First-principles data

compound & space group & theory & volume [Å³ per atom] \\
\hline
Ba2PdAl2 & R-3m & r2SCAN & 34 \\